Calculated properties

* ScHf3N4 (Pm-3m): r2SCAN smallest principal value of ħω_p 8.09 eV, ratio of the second-largest to the largest principal plasma energy 1, solar absorptance of a flat surface 12 %, visible light transmittance of a film 200 nm thick 0.00 %, −ε_1/ε_2 at 555 nm 8.55, 555 nm reflectivity 93 %
* SrGe(BO3)2 (R-3): HSE06 calculated VBM–CBM gap 6.50 eV
* Al4Fe3Mn (I4/mmm, tetragonal): r2SCAN magnetic moment 0.71 μB per atom
* triclinic V2Mg2O7: HSE06, without spin-orbit coupling calculated energy gap of the photodiode's absorbing layer 4.32 eV
* CuGaTeS (Cc): HSEsol calculated VBM–CBM gap 1.71 eV
* Ir4PrSr (F-43m, cubic): r2SCAN E_form -0.55 eV atom⁻¹
* PrZnSbO (P4/nmm): r2SCAN+rVV10 (remark: 4f moments left out) magnetic moment 0.00 μB per atom
* (100) Sc5Si2Sb2 surface (Cmce, orthorhombic): r2SCAN surface energy σ 0.70 J/m²
* (112) double perovskite WNiSr2O6 surface (I4/m, tetragonal): r2SCAN surface energy σ 1.24 J/m²
* VTi2O4 (Imma, orthorhombic): r2SCAN E_form -2.84 eV atom⁻¹
* WZnO4 (P2/c, monoclinic): r2SCAN+rVV10 volumetric mass density 7.98 g cm⁻³, E_compound − E_competing phases -75 meV atom⁻¹, cohesive energy of the solid 5.74 eV atom⁻¹ [expt.: density 7.8 g/cm³ (experimental density)]
* NOBr (Pnma), element: N, hole: whole: r2SCAN first peak position above the first inflection point 0.4 eV
* (102) Al2Cu2NbTa surface (Amm2, orthorhombic): r2SCAN surface energy σ 2.42 J/m²
* Mg3ZnTe4 (I-42m), temperature: 300: Boltzmann equation in r2SCAN+rVV10 r2SCAN BTE lattice thermal conductivity at 300 K, averaged over x, y and z 11.06 W/m·K, lowest directional κ_L at 300 K (r2SCAN, phonon BTE) 10.89 W/m·K, highest-to-lowest directional ratio of lattice thermal conductivity κ_l at 300 K obtained by solving the BTE with r2SCAN force constants 1.02, r2SCAN Boltzmann-equation mean phonon linewidth relative to frequency at 300 K 0.96 %, wave-like tunneling fraction of the lattice thermal conductivity at 300 K from the Boltzmann transport equation with r2SCAN 0.87 %
* RuSi2 (Cmce): r2SCAN incompressibility 201 GPa
* RbIn2As2 (C2/m), (100) surface: r2SCAN+rVV10 vacuum work function 3.54 eV
* Sc4GaS3 (R-3m): r2SCAN average volume per atom 18.5 Å³ per atom
* In2KSe2 (R-3m, rhombohedral): r2SCAN+rVV10 magnetic moment 0.00 μB per atom
* Al3AgAs2Te2 (P-4m2, tetragonal): r2SCAN with the gap of HSE06, with independent particles k (film, λ = 365 nm) 0.41, real part of the film's complex refractive index at 365 nm 3.78
* CdHg2MgS4 (I-42m, tetragonal): AMSET without the carriers' screening of phonons (r2SCAN's bands fitted to HSE06's, with spin-orbit coupling) POP share of the total electron scattering rate at 600 K (pure crystal) 96 %, n-type power factor anisotropy at 600 K (AMSET, best-axis peak over worst-axis value at the same doping) 1.1, n-type PF_max at 600 K (AMSET, best axis) 2.6 μW/(cm K²), AMSET n-type conductivity at 600 K for n = 10¹⁹ cm⁻³ 78 S/cm, μ_n from AMSET at 600 K and 10¹⁹ electrons/cm³ 49 cm²/Vs
* (001) SnRh6W surface (P4/mmm, tetragonal): r2SCAN surface energy σ 1.84 J/m²
* (021) Be2Co surface (Cmcm, orthorhombic), no spin: r2SCAN surface energy σ 2.50 J/m²
* Sr2Ge (Fm-3m): r2SCAN incompressibility 30 GPa
* InB3O6 (C2), (10-1) surface: r2SCAN surface energy σ 0.83 J/m²